* ScInAl₂N₄ in P3m1, neutral antisite In on the Sc sublattice (site 2 of 2), simulation box of 48 atoms: r2SCAN mean outward displacement of first-shell atoms from the defect site 0.063 angstrom, maximum atomic displacement in the host lattice 0.070 angstrom
* A15 elemental iron in Pm-3n, (001) surface plane, slab thickness = 7.2 Å: r2SCAN+rVV10 magnetization M 2.8 μB/atom
* NbCr₂Se₅S in Cm: r2SCAN+rVV10 average distance between Se and its 3 nearest neighbours 2.533 angstrom, average distance between S and its 3 nearest neighbours 2.400 angstrom
* KLaSiS₄ in P2₁, Ca-for-K substitution, 1 out of 4: vdW-DF3-opt2 (remark: doubtful: it includes the strain energy of another functional's geometry) energy of substitution 0.4 eV
* ScV₂B₆ in P6/mmm, Nb-for-vanadium substitution, 1 out of 12: r2SCAN lattice parameter a 5.250 angstrom, length of lattice vector c 3.202 angstrom, average bond length at the dopant site (12 nearest neighbors) 2.398 angstrom, per-atom volume change ΔV/V0 1.062 %
* Cu4Al in P-3m1, (10-10) surface, 9.1 Å film: HSE12s N(E) within ~0.2 eV of EF 0.257 states/eV per atom
* SbSeCl in P2₁/m, isolated sheet, layer count 2: rVV10 conduction-band effective mass 0.25 m₀
* MgHf₂In₃ in Cmmm, (100) surface plane, slab thickness = 6.2 Å: BEEF-vdW (remark: doubtful: it includes the strain energy of another functional's geometry) surface energy per unit area 1.4 J m-2
* NiAs-type PtSn: r2SCAN N(E) within ~0.4 eV of EF 0.352 states/eV per atom
* SnSi₇C₂Ge₆ in Cm, B-for-C substitution (4-fold site), 1 out of 6: HSE06 (remark: doubtful: the cell isn't fully relaxed) energy of substitution -0.6 eV
* V4Co5RhPt2 in Cm: optPBE-vdW E_form -0.3 eV/atom
* TaPt in Pmma, (001) surface, 10.0 Å film: r2SCAN+rVV10 surface energy per unit area 2.8 J m-2